First-principles data

* Si(100)-(2×1), with one Cl on each dimer atom, etch step (*Si)2SiCl2 + Br(g) → (*Si)SiBrCl2 + *Si• (Br• breaking the Si-Si back bond; once the site has reacted with 1 Cl2), 1.18 nm² cell: RPBE//r2SCAN+rVV10 (remark: r2SCAN+rVV10 missed its lab check on barriers; includes the strain of a crowded layer; semilocal DFT tends to lower or remove radicals' barriers; the path was followed in a higher electronic state; without the halogen atom's spin-orbit coupling) transition-state energy relative to the separated reactants 0.45 eV